DFT results

crystal; space group; case; theory; remark; result
La6IrO12; R-3; under uniaxial strain of +1.6% in the [0001] direction; GGA-PBEsol; -; "largest atomic spin magnetic moment 1.297 Bohr magnetons; strain-induced change in total energy 1.865 meV/atom; stress along the uniaxial loading direction (positive for tension) 2.355 GPa"
LiMnCl6; C2/m; -; HISS; -; largest atomic spin magnetic moment 3.403 Bohr magnetons
NiAlF6; C2/m; -; r²SCAN; -; largest atomic spin magnetic moment 0.921 Bohr magnetons
Sr2MnSnO6; I4/m; -1.2% biaxial strain in the (001) plane; DD-r2SCANH; -; largest atomic spin magnetic moment 2.861 Bohr magnetons
Sr2RuAlO6; Fm-3m; (001) biaxial strain, ε = +0.5%; MS1; not the ground state; "largest atomic spin magnetic moment 1.941 Bohr magnetons; strain-induced change in total energy 0.461 meV/atom; mean in-plane stress σ∥ (positive = tensile) 1.559 GPa"
MoN2F4; P-1; under uniaxial strain of +1.6% in the [100] direction; LDA+SOC; -; "largest atomic spin magnetic moment 1.648 Bohr magnetons; maximum absolute local orbital moment 0.177 Bohr magnetons"
TiVBr6; P-31m; lattice fixed to that of HfVBr6; revTPSS; -; largest atomic spin magnetic moment 2.225 Bohr magnetons
VCuNi; P-6m2; on the lattice of VPtNi; HSE; doubtful; largest atomic spin magnetic moment 0.834 Bohr magnetons
In2CuO4; P4/ncc; -; HSE; not the ground state; largest atomic spin magnetic moment 0.689 Bohr magnetons
NaTbO2; I41/amd; -; PBEsol+SOC; -; "largest atomic spin magnetic moment 5.739 Bohr magnetons; maximum absolute local orbital moment 1.312 Bohr magnetons"
Mg2VI6; P-31m; -; DFT-LDA; -; largest atomic spin magnetic moment 2.628 Bohr magnetons
CsRhF6; R-3; -; HISS; -; largest atomic spin magnetic moment 1.274 Bohr magnetons
SrMnSn; P4/nmm; lattice fixed to that of BaMnSn; HISS; -; largest atomic spin magnetic moment 4.681 Bohr magnetons
Li3RhO4; Cmmm; (010) biaxial strain, ε = +2%; r2SCAN+D3(BJ); -; "largest atomic spin magnetic moment 0.933 Bohr magnetons; strain-induced change in total energy 4.015 meV/atom; mean in-plane stress σ∥ (positive = tensile) 3.586 GPa"
Ti3Rh; Fm-3m; -; r²SCAN; "not the ground state; doubtful"; largest atomic spin magnetic moment 1.493 Bohr magnetons
VSn2I6; C2/m; -; r²SCAN; -; largest atomic spin magnetic moment 2.659 Bohr magnetons
PbRuTeO6; P312; at 2.5 gigapascals; DFT-LDA; -; largest atomic spin magnetic moment 1.037 Bohr magnetons
AgMnInS3; P1; +1% biaxial strain in the (001) plane; Hartree-Fock; -; "largest atomic spin magnetic moment 4.777 Bohr magnetons; strain-induced change in total energy 1.406 meV/atom; mean in-plane stress σ∥ (positive = tensile) 0.846 GPa"
Cu2MnZrSe4; Fmm2; -; HSE; -; largest atomic spin magnetic moment 4.533 Bohr magnetons
TlFeB2O6; R-3; -; DSH; not the ground state; largest atomic spin magnetic moment 4.423 Bohr magnetons
manganese(II) metasilicate; R-3; +1.6% (0001) biaxial strain, out-of-plane dimension fixed; OFR2; -; largest atomic spin magnetic moment 4.435 Bohr magnetons
CuMg2As2O8; P-1; -; rev-vdW-DF2+U; -; largest atomic spin magnetic moment 0.703 Bohr magnetons
RbErTe2; R-3m; lattice fixed to that of KErTe2; HISS; -; largest atomic spin magnetic moment 3.010 Bohr magnetons
PdNiF6; R-3; strained +1.5% in shear between [0001] and [11-20]; r2SCAN+rVV10; -; "largest atomic spin magnetic moment 1.700 Bohr magnetons; strain-induced change in total energy 0.488 meV/atom; shear stress σs 0.923 GPa"